First-principles data

## sillimanite (Al2SiO5) (space group Pnma, No. 62), substitutional Ti on the Al site, site 4c at 0.15 0.25 0.36
r2SCAN with HSE06 band edges results
emission FWHM at 300 K for hole capture in charge state 0: 0.87 eV

## InAl3P4 (space group P-43m, No. 215), P interstitial
r2SCAN with HSE06 band edges results
remark: further charges may be stable
emission FWHM at 300 K for hole capture in charge state -1: 0.29 eV

## RbZr2(PO4)3 (space group R-3c, No. 167), substitutional Ta on the Zr site
r2SCAN with HSE06 band edges results
emission FWHM at 300 K for hole capture in charge state 0: 0.84 eV

## La2GaN3 (space group C2/c), La on Ga's site
r2SCAN with HSE06 band edges results
emission bandwidth at 300 K for electron capture by a center of charge +1: 0.42 eV

## SrCaNF (space group R3m, No. 160), substitutional Nd on the Ca site
r2SCAN with HSE06 band edges results
emission FWHM at 300 K for hole capture in charge state 0: 0.53 eV

## Mg6TiO8 (space group Fm-3m, No. 225), substitutional Nb on the Ti site
r2SCAN with HSE06 band edges results
emission FWHM at 300 K for hole capture in charge state 0: 0.71 eV

## CuAu-ordered CuAlS2, substitutional Ni on the Cu site
r2SCAN with HSE06 band edges results
emission bandwidth at 300 K for electron capture by a center of charge +1: 0.27 eV

## CdAl4As4Se (space group R3m), Se vacancy
r2SCAN with HSE06 band edges results
remark: further charges may be stable
emission FWHM at 300 K for hole capture in charge state -1: 0.33 eV

## ZnAs2 (space group P43212, No. 96), substitutional Ge on the As site, site 8b at 0.17 0.69 0.45
r2SCAN with HSE06 band edges results
remark: further charges may be stable
emission bandwidth at 300 K for electron capture by a center of charge 0: 0.20 eV

## Bi6HfO8(PO4)2 (space group C2, No. 5), antisite Hf on the Bi sublattice, site 4c at 0.17 0.5 0.68
r2SCAN with HSE06 band edges results
remark: further charges may be stable
emission FWHM at 300 K for hole capture in charge state 0: 0.70 eV

## Sr4BiI5 (space group C2/m, No. 12), vacant Bi site
r2SCAN+rVV10 with HSE06 band edges results
remark: further charges may be stable
emission bandwidth at 300 K for electron capture by a center of charge +2: 0.36 eV

## Sr3AlAs3 (space group Cmce, No. 64), vacant As site, site 16g at 0.16 0.2 0.62
r2SCAN+rVV10 with HSE06 band edges results
remark: further charges may be stable
emission bandwidth at 300 K for electron capture by a center of charge +2: 0.36 eV